Calculated properties

A recoiling B atom in BN (hexagonal BN structure, bonded to 3 N, 192-atom cell at 0 K, at r2SCAN+rVV10's lattice, kicked about 3° off [0001], 88° from pointing at a bonded neighbour, on a line that passes 0.2 Å from the N atom 3.2 Å ahead, one trajectory after a recoil of 39.1 eV) was studied in RPBE on r2SCAN geometries (remark: not checked against measurements), where its energy stored in the relaxed damage equals 8.89 eV.
Within r2SCAN, a lattice Al atom given an initial recoil energy in AlF$_{3}$ (α-AlF3 structure, bonded to 6 F, 176-atom cell at 0 K, kicked along [1 -0.14 -0.86 -0.18], 22° from pointing at a bonded neighbour, on a line that passes 0.5 Å from the F atom 4.1 Å ahead, one trajectory after a recoil of 56.3 eV) (remark: not checked against measurements) is found to have an energy stored in the relaxed damage of 5.52 eV.